Simulation summary

Crystal; Symmetry; Case; Functional; Remark; Result
Hf0.5Zr0.5O2:Tb (Pca2₁, 18.8% cation-site substitution, 4.69% of O sites vacant for charge balance); -; zero stress, one Hf13Zr13Tb6O61 special quasirandom structure (SQS); hybrid DFT (HSE06); "not checked against measurements; the polar phase is strongly distorted; a more distorted form of the stress-free polar phase is lower"; one third of the trace of the optical dielectric tensor 4.37
amorphous phase of In-Ga-Zn-O with 3:2:1 cation stoichiometry; -; "O atom (of a hydroxyl; neighbours Ga at 1.99 Å (which has 5 O), In at 2.25 Å (6 O), In at 2.28 Å (6 O); H at 1.008 Å; 1.01 Å from the defect) at interstitial H (charge +1; as a hydroxyl; nearest metals In at 2.6 Å, In at 2.6 Å, Ga at 2.6 Å, Ga at 2.7 Å and In at 3.0 Å), spectral broadening 1 eV, measured ZnO peak used as the energy calibration standard"; LAK with a full core hole on r2SCAN geometries; "not checked against measurements; a learned potential made the glass"; "O K-edge XANES peak height (absolute cross section, peak 1 of 2) 0.80 Mb; O K-edge XAS peak cross-section (peak 2 of 2) 1.10 Mb"
Y at the Σ13 (431)[-111] STGB in bcc Mo; -; solute coverage of one atom per 1.01 nm²; DFT (r2SCAN); only its sign was checked against measurements; "solute-induced change in the work of separation per solute atom in the Rice-Wang model, solute staying where cleavage leaves it (negative = embrittling) -1.04 eV; change in work of separation per unit area (solute left in its as-cleaved position) -0.16 J m⁻²"
saddle point for N diffusing into stepped Ru(10-15); -; the least strongly bound of 9.9 N/nm² adsorbed atoms (10 per cell), the others staying on the surface, on the path between its preferred site in the top 2.15 Å and its preferred site 2.15 to 4.3 Å below the surface; rev-vdW-DF2; -; "ν⊥(N) (lower of two modes perpendicular to the path, fixed host) 694 cm^-1; larger of the two nitrogen normal-mode frequencies transverse to the reaction path with the host immobilized 740 cm^-1"
gaseous AcOnBu; -; name: butyl acetate; CCSD(T)//ωB97X-D3(BJ); not checked against measurements; IP_ad (cation rearranges during geometry optimization) 9.03 eV
amorphous In-Ga-Zn oxide (In:Ga:Zn = 1:4:1); -; "O atom (neighbours Ga at 1.91 Å (which has 5 O), Ga at 1.98 Å (4 O), Ga at 1.99 Å (6 O), Zn at 2.31 Å (5 O); 2.92 Å from the defect) at an O vacancy holding one H (charge 0; as H on metal; the missing O was bonded to 2 Ga; nearest metals Ga at 1.7 Å, Ga at 2.1 Å, Ga at 2.7 Å, Zn at 2.8 Å and Zn at 3.1 Å)"; DFT (r2SCAN); "not checked against measurements; a learned potential made the glass; it may ionize in a larger cell; this form is never the stable one in HSE06"; "¹⁷O isotropic hyperfine coupling constant -50.4 MHz; ¹⁷O hyperfine coupling Axx (smallest-magnitude principal value) -40.1 MHz; principal value of A(¹⁷O) with the second-largest magnitude -40.1 MHz; oxygen-17 principal hyperfine parameter A of largest magnitude -70.9 MHz"
beta-Si3N4; -; pair made of a C atom occupying a Si lattice site and a Ge atom occupying a Si lattice site, charge +1, spin 1/2, about C1 symmetry, nucleus: Si with 4 N at 1.72 to 1.73 Å, 1.72 Å from the atom with the most spin; hybrid DFT (HSE06); the isotropic part lacks core polarization; "²⁹Si HFC Axx (principal value of smallest magnitude) 29.0 MHz; median-magnitude eigenvalue of A(²⁹Si) 30.3 MHz; largest-magnitude principal value of the ²⁹Si hyperfine tensor 31.8 MHz"
amorphous In-Ga oxide (In:Ga = 1:1); -; O atom (bonded to 1 In and 2 Ga at 1.84 to 2.11 Å), defect-free, quenched sample 7; r2SCAN with semicore states; "such values missed their lab check; a learned potential made the glass"; ¹⁷O NMR quadrupolar coupling parameter C_Q 5.96 MHz
Cu; #225; atomic B adsorbate on the (111)-oriented surface, stepped (557) face without reconstruction, close-packed A ledges with square microfacets, 12.4 Å terrace width, one B adatom per 7.6 Å of ledge, occupying an fcc hollow midway between ledges and binding 3 terrace Cu atoms; r2SCAN+rVV10 on rescaled PBEsol geometries; not checked against measurements; energy relative to the most stable terrace site 0.00 eV
low quartz (SiO2); -; Os atom occupying a Si lattice site, charge -1, spin 3/2, about C2 symmetry, nucleus: Os with 4 O at 1.93 to 1.94 Å, part of the defect and with the most spin; r2SCAN on HSE06 geometries; "transition-metal guests' couplings missed their lab check; the orbital term is left out, and may be large; the isotropic part lacks core polarization; in a test radical the isotropic part was over 25% off the all-electron value"; ¹⁸⁹Os anisotropic hyperfine parameter b (A∥ = a + 2b) -10.9 MHz
Ge; -; Pt substitutional, at the measured lattice, charge -1, spin 1/2, about Cs symmetry, nucleus: Ge with 1 Pt at 2.37 Å and 3 Ge at 2.40 to 2.49 Å, 2.37 Å from the atom with the most spin; hybrid DFT (HSE06); "sensitive to the k-mesh; rough, as it's sensitive to the k-mesh; the isotropic part lacks core polarization"; "principal HFCC A(⁷³Ge), smallest in magnitude 9.02 MHz; ⁷³Ge A-tensor principal component (second largest in magnitude) 9.04 MHz; ⁷³Ge principal hyperfine coupling constant (largest in magnitude) 10.5 MHz"
a parallel bilayer of WS2 sliding from AbA BcB to AbA CaC stacking; -; at +4% biaxial strain, sites lettered from the bottom, anions in capitals; rev-vdW-DF2; not checked against measurements; max. interlayer shear stress 502 MPa